{"compound": "e + SFCl → Cl + SF+ + 2e (dissociative ionization, gas phase)", "method": "r2SCAN-D4//ωB97X-D3(BJ)", "remark": "not checked against measurements", "thermochemical threshold energy at 0 K [eV]": 12.88}
{"compound": "2-atom Mn cluster on the bare m-HfO2(-111) surface", "system": "most stable configuration found, no reaction with the surface", "method": "rev-vdW-DF2", "remark": "the same calculation in r2SCAN+rVV10 missed its lab check", "binding energy per atom against free atoms (positive if bound) [eV]": 1.66}
{"compound": "low-cristobalite SiO2(101) with 4.9 single silanol groups per square nanometre", "system": "reaction O-MoCl2(OH)2* + H2O → O-MoCl(OH)3* + HCl (co-reactant's ligand exchange; following O-H* + MoCl5 → O-MoCl4* + HCl and then O-MoCl4* + H2O → O-MoCl3(OH)* + HCl and then O-MoCl3(OH)* + H2O → O-MoCl2(OH)2* + HCl; the grafted Mo is bonded to one O of the surface), 1.63 nm² simulation cell", "method": "r2SCAN+rVV10", "remark": "this method missed its lab check on barriers; a lower path may exist; other bonds change too", "activation barrier (from the adsorbed state) [eV]": 0.73, "transition-state energy (relative to the separated reactants) [eV]": -0.13, "reverse barrier (from an intermediate) [eV]": 0.46, "overall barrier (largest rise from any state to a later one, desorption included) [eV]": 1.08}
{"compound": "CH2OH_ads → HCHO_ads + H_ads on silicon-terminated Mo5Si3(110)", "method": "rev-vdW-DF2", "remark": "this method missed its lab check", "activation barrier from the adsorbed reactant [eV]": 0.75}
{"compound": "SiN(CH3)2 on Ni-terminated δ-Ni2Si(100), axes b < a < c", "method": "RPBE//rev-vdW-DF2", "remark": "the same calculation in rev-vdW-DF2 missed its lab check", "formation energy (against CH4(g), NH3(g), SiH4(g) and H2(g)) [eV]": 1.40}
{"compound": "Mo2TaB2", "space_group": "P4/mbm, tetragonal", "system": "crystal structure from r2SCAN", "method": "LAK + Boltzmann transport with a constant mean free path", "remark": "not checked against measurements", "transverse orbital magnetoresistance Δρ/ρ (averaged over three axes, with field times mean free path at 100 T nm) [%]": 1.5, "transverse orbital magnetoresistance Δρ/ρ (averaged over three axes, with field times mean free path at 1000 T nm) [%]": 29, "longitudinal orbital magnetoresistance Δρ/ρ (averaged over three axes, with field times mean free path at 100 T nm) [%]": 0.70, "longitudinal orbital magnetoresistance Δρ/ρ (averaged over three axes, with field times mean free path at 1000 T nm) [%]": 13}
{"compound": "gas-phase dissociation MoCpMe⁻ → MoMe + Cp⁻", "method": "ωB97M-V//ωB97X-D3(BJ)", "remark": "not checked against measurements", "dissociation energy at 0 K [eV]": 2.07}
{"compound": "InGaZnO4 (amorphous, quench rate = 270 K/ps)", "system": "O atom (bonded to 1 In, 1 Ga and 1 Zn; 3.65 Å from the defect) at an O vacancy holding two H (charge 0; as two H on metals; the missing O was bonded to 2 In, 1 Ga and 1 Zn; nearest metals Ga at 1.8 Å, In at 2.2 Å, In at 2.3 Å, Zn at 2.3 Å and In at 3.6 Å)", "method": "HSE06 on r2SCAN geometries", "remark": "such values missed their lab check; a learned potential made the glass", "quadrupole coupling C_Q of ¹⁷O [MHz]": 4.09}
{"compound": "Si(001)-(2×1), bare except at the reaction site", "system": "reaction SiH2* → SiH* + H* (decomposition of an adsorbed fragment; the group's H moves to a surface Si atom that is bonded to its site) bridging neighbouring atoms of two dimers in one row (Si and Ge), 2.36 nm² simulation cell", "method": "rev-vdW-DF2//r2SCAN+rVV10", "remark": "not checked against measurements; a state with two lone dangling bonds may have a lower, spin-polarized form", "reaction energy [eV]": -0.13}
{"compound": "SiCl3CH2CHCH2 adsorbed on Si-terminated MnP-type RhSi(011) (axes b < a < c)", "method": "rev-vdW-DF2", "zero-point energy change on adsorption [eV]": 0.02, "net Bader charge on the adsorbate [e]": -1.21, "work function change on adsorption (one adsorbate per 1.58 nm²) [eV]": 0.04, "highest harmonic wavenumber of the adsorbate [cm-1]": 2967}
{"compound": "free-standing α-Al2O3 in the corundum structure (R-3c, (0001) slab, thickness = 8 cation layers)", "system": "indices based on a 4.8 × 4.8 × 13.0 Å unit cell, Cl substituted for 1 O per 20 Å² on each face, 2 Cl per O removed", "method": "one-shot HSE06 on r2SCAN+rVV10 orbitals and geometries", "remark": "not checked against measurements; the k-mesh can miss a band edge", "ionisation energy (mean of both faces) [eV]": 9.52, "electron affinity (mean of both faces) [eV]": 2.73, "computed band gap (counting any surface states) [eV]": 6.78}
{"compound": "gaseous MoO2Cl2(NMe3)", "system": "name: dichlorodioxo(trimethylamine)molybdenum", "method": "B2GP-PLYP-D3(BJ)//ωB97X-D3(BJ)", "remark": "not checked against measurements", "adiabatic ionization energy (the cation is in loosely held pieces) [eV]": 8.32, "vertical electron affinity [eV]": 1.33, "adiabatic electron affinity [eV]": 1.97, "anion vertical detachment energy [eV]": 2.15}